Calculated properties

Task: estimate the hybrid DFT (HSE06) result for NaMgScMoO6 (space group P21).
Answer: calculated minimum direct band gap 4.19 eV